{"compound": "VCd3", "space_group": "Pm-3m", "system": "-1.5% uniaxial strain along [110], other dimensions held", "method": "r2SCAN", "remark": "not the ground state", "mean distance to the nearest neighbour [Å]": 2.988, "shortest distance from V to its first shell of neighbours [Å]": 2.988, "longest distance from V to its first shell of neighbours [Å]": 3.034}
{"compound": "orthorhombic MgSiN2", "space_group": "Pna21", "system": "+1.6% uniaxial strain along [001], other dimensions held", "method": "HSE06", "mean distance to the nearest neighbour [Å]": 1.827, "shortest distance from N to its first shell of neighbours [Å]": 1.737, "longest distance from N to its first shell of neighbours [Å]": 1.757}